## CaSbS2Br [Pnma]
r2SCAN+U, scaled to measurement results
photoluminescence (PL) emission energy of divalent manganese from r2SCAN with a Hubbard U correction: 1.68 eV

## La2ZnPtO6 [P2_1/c, #14]
r2SCAN+U, scaled to measurement results
photoluminescence (PL) emission energy of divalent manganese from r2SCAN with a Hubbard U correction: 1.66 eV

## Ba2Mg3F10 [C2/m, #12]
r2SCAN+U, scaled to measurement results
photoluminescence (PL) emission energy of divalent manganese from r2SCAN with a Hubbard U correction: 1.96 eV

## ordered Sr0.8Ca0.2O [I4/m, #87]
r2SCAN+U, scaled to measurement results
photoluminescence (PL) emission energy of divalent manganese from r2SCAN with a Hubbard U correction: 1.98 eV

## rock-salt MgS [Fm-3m]
r2SCAN+U, scaled to measurement results
photoluminescence (PL) emission energy of divalent manganese from r2SCAN with a Hubbard U correction: 1.89 eV

## MgAlO(PO4) [P21/c]
r2SCAN+U, scaled to measurement results
photoluminescence (PL) emission energy of divalent manganese from r2SCAN with a Hubbard U correction: 1.81 eV

## CdSiN2 [I-42d, #122]
r2SCAN+U, scaled to measurement results
photoluminescence (PL) emission energy of divalent manganese from r2SCAN with a Hubbard U correction: 2.03 eV

## Ca6ZrO8 [Fm-3m]
r2SCAN+U, scaled to measurement results
photoluminescence (PL) emission energy of divalent manganese from r2SCAN with a Hubbard U correction: 2.04 eV

## CaTeO4 [Pbcn, #60]
r2SCAN+U, scaled to measurement results
photoluminescence (PL) emission energy of divalent manganese from r2SCAN with a Hubbard U correction: 2.14 eV

## Mg2ZnS3 [Cc, #9]
r2SCAN+U, scaled to measurement results
photoluminescence (PL) emission energy of divalent manganese from r2SCAN with a Hubbard U correction: 2.28 eV

## MgGaAlSe4 [I-4, #82]
r2SCAN+U, scaled to measurement results
photoluminescence (PL) emission energy of divalent manganese from r2SCAN with a Hubbard U correction: 2.22 eV

## CdCl2 [R-3m, #166]
r2SCAN+U, scaled to measurement results
photoluminescence (PL) emission energy of divalent manganese from r2SCAN with a Hubbard U correction: 1.88 eV

## Rb2Ca2Si3O9 [Pc, #7]
r2SCAN+U, scaled to measurement results
photoluminescence (PL) emission energy of divalent manganese from r2SCAN with a Hubbard U correction: 1.99 eV

## MgZn2S3 [Cmc2_1, #36]
r2SCAN+U, scaled to measurement results
photoluminescence (PL) emission energy of divalent manganese from r2SCAN with a Hubbard U correction: 2.31 eV

## CdBeSe2 [I-42d, #122]
r2SCAN+U, scaled to measurement results
photoluminescence (PL) emission energy of divalent manganese from r2SCAN with a Hubbard U correction: 2.07 eV

## BiMg2O2(PO4) [Cmcm, #63]
r2SCAN+U, scaled to measurement results
photoluminescence (PL) emission energy of divalent manganese from r2SCAN with a Hubbard U correction: 1.65 eV